crystal, space group, case, theory, remark, result
amorphous InGaZnO_x (In/Ga/Zn molar ratio 5/1/6), -, "O atom (bonded to 4 Zn; 2.91 Å from the defect) at interstitial H (charge -1; as H on metal; nearest metals Zn at 1.6 Å, In at 2.0 Å, Zn at 3.0 Å, Ga at 3.1 Å and Zn at 3.2 Å)", LAK on r2SCAN geometries, such values missed their lab check; a learned potential made the glass; usually not the lowest form at this charge, C_Q(¹⁷O) -1.94 MHz
polar Pca2₁ phase of HfO2 with 3.12 cat.% Ca and compensating vacancies on 1.56% of O sites, -, "(001) film at 0% biaxial strain, one quasi-random Hf31CaO63 cell, single domain, axis 1 the long one and 3 along the polarization as counted from fluorite", LDA, not checked against measurements, "piezoelectric modulus d33,f of a laterally clamped film along the surface normal -3.44 pm/V"
the reaction Ru(dmbd)* + O* → Ru(CH3C(CH)C(CH2)CH3)* + OH* on Ru(10-11), -, "dmbd: 2,3-dimethylbutadiene", optB88-vdW//rev-vdW-DF2, this method puts whole depositions too far uphill, "reaction energy relative to isolated adsorbed species, without coadsorbate interactions 0.34 eV"
a-HfO2 (6.7 OH/nm²), -, "reaction GaMe3 → GaMe2* + Me* (GaMe3 = trimethylgallium), 1.19 nm² cell, gas at 10 Pa", transition-state theory on HSE06-D3(BJ)//r2SCAN+rVV10, r2SCAN+rVV10 missed its lab check on sticking probabilities; one patch of a glass that a learned potential made; with estimated vibrations, "log10 of the first-order rate constant for reaction of the adsorbed species, in s⁻¹, at 250 °C 4.8"
siloxane-bridged α-quartz SiO2(0001) with 2.8 HCl/nm² adsorbed on the bare surface, -, "reaction HCl(g) → HCl(surface, split or whole), 1.44 nm² cell", rev-vdW-DF2//r2SCAN+rVV10, "not checked against measurements; a rebuilt layer, which a real surface needn't reach", mean ΔE_rxn from zero up to this coverage -0.68 eV; mean reaction energy between 1.4 nm⁻² and this coverage -0.53 eV
amorphous Ga-Zn oxide (Ga:Zn = 1:2), -, "Zn atom (bonded to 4 O; 3.54 Å from the defect) at interstitial H (charge -1; as H on metal; nearest metals Ga at 1.5 Å, Zn at 2.2 Å, Zn at 2.3 Å, Zn at 2.9 Å and Zn at 3.4 Å)", LAK on r2SCAN geometries, such values missed their lab check; a learned potential made the glass; usually not the lowest form at this charge, QCC C_Q for Zn-67 22.6 MHz
bare TiN(100) surface, -, "RuO4 adsorbed on a full inhibitor layer of ethanethiol (bound by EtSH → C2H5S* + ½ H2; 5.0 per nm²), less one molecule per cell,, 1.78 nm² cell", transition-state theory on r2SCAN+rVV10, not checked against measurements; with estimated vibrations, Arrhenius activation energy of molecular desorption at 250 °C 6.75 eV; log10 of the pre-exponential factor for molecular desorption in s⁻¹ at 250 °C 17.8; log10(k_des/s⁻¹) for molecular desorption at 150 °C -62.7; log10(k_des/s⁻¹) for molecular desorption at 250 °C -47.3; log10(k_des/s⁻¹) for molecular desorption at 350 °C -36.9
Si, -, "Cu_{Si}, charge +1, spin 1, about C3v symmetry, nucleus: Si with 4 Si at 2.35 to 2.36 Å, 5.94 Å from the atom with the most spin, mean of 6 alike", HSE06, the ground state is unsure; the isotropic part lacks core polarization, eigenvalue of A(²⁹Si) closest to zero -3.98 MHz; middle principal silicon-29 HFC value by magnitude -4.17 MHz; largest-magnitude principal value of the ²⁹Si hyperfine tensor -11.0 MHz
adsorbed NHNH on Mo(321), -, -, rev-vdW-DF2, this method missed its lab check on binding energies, harmonic free energy of adsorption at 10 Pa and 200 °C -2.29 eV; harmonic free energy of adsorption at 10 Pa and 300 °C -2.03 eV; harmonic free energy of adsorption at 10 Pa and 400 °C -1.77 eV
aluminum nitride AlN, "P63mc, No. 186", "substitutional C solute on the Al site at the (0001) growth fault (I1), charge +1", r²SCAN, -, "carbon Bader net charge at the nearest site to the fault plane 0.99 e; d_min(C–X) at the site nearest the fault plane, X = any neighboring atom 1.58 Å; net atomic charge of C from Bader analysis, far from the fault 1.00 e; nearest-neighbor distance of C far from the fault 1.562 Å"
amorphous In-Ga-Zn oxide (In:Ga:Zn = 2:2:1), -, "Ga atom (bonded to 4 O; 2.89 Å from the defect) at interstitial H (charge +1; as a hydroxyl; nearest metals Zn at 2.4 Å, In at 2.6 Å, In at 2.7 Å, Zn at 2.8 Å and Ga at 2.9 Å)", LAK on r2SCAN geometries, such values missed their lab check; a learned potential made the glass, quadrupole interaction constant C_Q of the ⁷¹Ga nucleus 20.7 MHz
oxygen vacancy near the a-HfO2/a-InGaZnO4 interface, -, "6.4 Å into the amorphous InGaZnO4 from interface 1, at a site bonded to 1 Ga + 2 In + 1 Zn", r²SCAN, one site in one model; one charge is only metastable; the defect moves or rebonds away from this site; not converged with the cell's size; a lower structure may be missing; the same calculation in HSE06 missed its lab check, "E(+2/+1) − E_V, with E_V of amorphous InGaZnO4 3.61 eV"
Nb(110) with a terrace F density of 0.8 per nm², -, "etch step *NbO + *F → NbOF(g) (the Nb is an adatom, and takes F from the terrace), 1.23 nm² cell", RPBE//r2SCAN+rVV10, not checked against measurements; its electronic state is in doubt, "ΔE to the adsorbed final state, prior to desorption 0.05 eV; reaction energy to the adsorbed product in its lowest form found -0.36 eV"
an adatom of K on free-standing monolayer GaS, -, -, r2SCAN+rVV10, a carrier spreads over the cell; not checked against measurements, "E_form (neutral, bcc K reference) -0.45 eV"
"hydroxylated monoclinic ZrO2(-111), with 4.5 bridging OH per nm²", -, "3-hexyne adsorbed, 1.33 nm² cell, gas at 10 Pa", transition-state theory on rev-vdW-DF2//r2SCAN+rVV10, not checked against measurements, "lg θ_eq for molecular adsorption at 250 °C, with no reactions considered -7.2"
H interstitial in amorphous In-Ga-O (In:Ga = 3:1), -, "charge -1, with H bonded to In at 1.79 Å, In at 1.88 Å, and 2.51 Å from the nearest O", r²SCAN, a learned potential made the glass; this method's wavenumbers just missed their lab check, highest harmonic vibrational frequency of H 1749 cm-1; QTAIM charge of H -0.42 e
amorphous InGaZnO_x (In/Ga/Zn molar ratio 1/3/6), -, "O atom (neighbours Ga at 1.90 Å (which has 4 O), Zn at 1.96 Å (3 O), Zn at 2.03 Å (5 O), Zn at 2.07 Å (3 O); 2.93 Å from the defect) at an O vacancy (charge 0; the missing O was bonded to 1 Ga and 3 Zn; nearest metals Ga at 1.6 Å, Zn at 1.6 Å, Zn at 1.9 Å, Zn at 2.5 Å and Zn at 3.3 Å)", r²SCAN, such values missed their lab check; a learned potential made the glass, C_Q(¹⁷O) 3.13 MHz; quadrupole asymmetry parameter η 0.74
clean Cu(111), -, "tricarbonyl(trimethylenemethane)ruthenium adsorbed on a full inhibitor layer of hexafluoroacetylacetone (enol) (bound by Hhfac → C5HO2F6* + ½ H2; 2.7 per nm²), 1.48 nm² cell", transition-state theory on optB88-vdW//r2SCAN+rVV10, not checked against measurements; with estimated vibrations, log10(k_des/s⁻¹) for molecular desorption at 150 °C 12.6
elementary step W(CH2)(CH3)5* + * → W(CH3)5* + CH2* on tetragonal WSi2(112) with Si termination, -, -, optB88-vdW//rev-vdW-DF2, "the same calculation in rev-vdW-DF2 missed its lab check; the surface itself rearranges; the barrier may be far too high, as the path may not begin at the reactant's lowest pose; no saddle, as the path falls straight to the products", energy barrier of the proposed pathway from the adsorbed reactant 0.43 eV
gaseous BH3(OMe2), -, name: (dimethyl ether)trihydridoboron, r2SCAN-D4//ωB97X-D3(BJ), not checked against measurements, IP_vert 10.07 eV; adiabatic IE 8.71 eV
rutile (TiO2), -, "La_{Ti}, with the pure elements as reservoirs", rev-vdW-DF2 with HSE06 band edges, not converged with the cell's size; not checked against measurements, defect formation energy at mid-gap 2.19 eV; lowest-formation-energy charge state at midgap -1 e
rock-salt TiC, Fm-3m, Zr on Ti's site, RPBE, not checked against measurements, "one third of the trace of the isotropic elastic dipole tensor, Tr(P)/3 (positive if the defect expands the lattice) 9.4 eV"
"aqueous reaction SiH(OH)2-NHSiH3 + HF + H3O⁺ (Si–N cleavage, silicon nitride cluster model)", -, "3 further explicit waters, etchant at 1 mol/L, its parts already together, associative path", B3LYP-D4/C-PCM, this method missed its lab check; ωB97M-V's Si-N barriers are far below those from measured etch rates, Gibbs energy change at 25 °C on going from the structure at the foot of the ωB97M-V barrier to the one at its top 25.9 kJ/mol
RuAl intermetallic, "Pm-3m, No. 221", "Ar at a vacancy trap on the Ru sublattice, Ar next to 8 Al and 6 Ru, including the vacancy's formation, Ar taken from Ar gas, removed Ru referred to the pure element", r²SCAN, not checked against measurements, solution energy without ZPE correction 7.48 eV; dissolution energy including zero-point vibrational energy 7.51 eV
5-atom Co cluster on the Co(0001) surface, -, lowest heaped or upright form, RPBE, -, "shortest Co-Co bond length in the cluster 2.36 Å; minimum distance to surface Co atoms 2.31 Å; cluster net charge from Bader analysis 0.20 e; cluster net spin magnetic moment from Hirshfeld analysis 10.1 Bohr magnetons; cluster–support adhesion energy, E_adh (gas-phase cluster fixed in the adsorbed geometry as reference, positive for binding) 7.92 eV"
surface-bound Al(CH3)Br2 on aluminum-terminated Al3Ta(110), -, -, r2SCAN+rVV10//rev-vdW-DF2, the same calculation in rev-vdW-DF2 missed its lab check on binding energies, harmonic free energy of adsorption at 10 Pa and 200 °C -0.88 eV; harmonic free energy of adsorption at 10 Pa and 300 °C -0.61 eV; harmonic free energy of adsorption at 10 Pa and 400 °C -0.35 eV
4H-SiC, -, "B_{C}, 4H polytype, charge +1, spin 1, on the quasi-cubic site of C, about Cs symmetry, nucleus: C with 4 Si at 1.89 to 1.90 Å, 3.08 Å from the atom with the most spin, mean of 2 alike", PBEsol on HSE06 geometries, the ground state is unsure, isotropic HFCC for ¹³C 4.17 MHz; axial component b of the carbon-13 hyperfine tensor (A∥ = a + 2b) 4.11 MHz; ∫(ρ↑ − ρ↓) dV over the atom's Voronoi cell 0.092 electrons
La5Ni6In11 intermetallic, "Cmmm, No. 65", "r2SCAN structure, axes c < a < b", PBEsol, -, v_F (Fermi-surface average) 3.29 ×10⁵ m/s
amorphous In-Ga-Zn oxide (In:Ga:Zn = 3:1:2), -, "14 O atoms (those within 4 Å of the defect) at an O vacancy (charge 0; the missing O was bonded to 1 In and 3 Zn; nearest metals In at 1.7 Å, Zn at 2.0 Å, Zn at 2.3 Å, Zn at 2.5 Å and Zn at 3.4 Å)", r²SCAN, not checked against measurements; a learned potential made the glass; it may ionize in a larger cell, "mean O 1s ΔBE (initial state, same atoms, defective minus defect-free) 0.11 eV"
amorphous InGaZnO4 quenched at 270 K/ps, -, "O atom (bonded to 1 In and 2 Ga; 3.22 Å from the defect) (the lower in shift of 2 such) at interstitial H (charge -1; as H on metal; nearest metals Zn at 1.7 Å, In at 1.9 Å, Ga at 2.9 Å, In at 3.1 Å and Ga at 3.5 Å)", r²SCAN, "not checked against measurements; a learned potential made the glass; usually not the lowest form at this charge; includes a lasting rearrangement of the glass; without the cell's charged background, about 0.2 eV higher per unit of positive charge; with the core hole its sign may differ", "O 1s BE shift (initial state only) vs. mean O BE of the defect-free film 0.16 eV; O 1s BE shift (initial state only, same atom, defective minus pristine) -0.21 eV"
single Cr atom on freestanding 1H-MoTe2 monolayer with one Te vacancy in the top Te layer, -, where it lands from above, r2SCAN+rVV10, this method missed its lab check, out-of-plane position relative to the sheet centre plane 1.88 Å
titanium silicide TiSi2, "Fddd, No. 70", Sn_{Si}, r²SCAN, not checked against measurements, "defect formation energy of dissolved Sn, chemical potentials fixed by bulk Sn and bulk Si 1.30 eV"